Co8Sn in I4/mmm was studied in DFT (r2SCAN), where its incompressibility equals 181 GPa.
Within DFT (r2SCAN), Cd3ZnO4 in Pmn2_1 is found to have an incompressibility of 116 GPa.
Within DFT (r2SCAN), TiNbFe4 in P-3m1 is found to have an incompressibility of 154 GPa.
Within DFT (r2SCAN), Mn2Ni9Ge in P4/mmm is found to have an incompressibility of 193 GPa.
TiNbCAs in P63mc was studied in DFT (r2SCAN), where its incompressibility equals 199 GPa.
Ti3Zn7 in C2/m was studied in DFT (r2SCAN), where its incompressibility equals 109 GPa.
TiPd3Al2 in P4/mmm was studied in DFT (r2SCAN), where its incompressibility equals 166 GPa.
Y6PdAg5 in Cmmm was studied in DFT (r2SCAN), where its incompressibility equals 76 GPa.
Within DFT (r2SCAN), BaSrZn2Ge2 in P-3m1 is found to have an incompressibility of 49 GPa.
LuPd2Si2 in I4/mmm was studied in DFT (r2SCAN), where its incompressibility equals 146 GPa.
Within DFT (r2SCAN), CuRhO2 in P63/mmc is found to have an incompressibility of 184 GPa.
Pd2CuZn in Fm-3m was studied in DFT (r2SCAN), where its incompressibility equals 170 GPa.
RbTe2O6 in Fd-3m was studied in DFT (r2SCAN), where its incompressibility equals 116 GPa.
Within DFT (r2SCAN), NiCu2P in R3m is found to have an incompressibility of 151 GPa.
Within r²SCAN+rVV10, LaSb3S6 in P2_1/m is found to have an incompressibility of 33 GPa.
Within DFT (r2SCAN), LaY2Ni in Pnma is found to have an incompressibility of 46 GPa.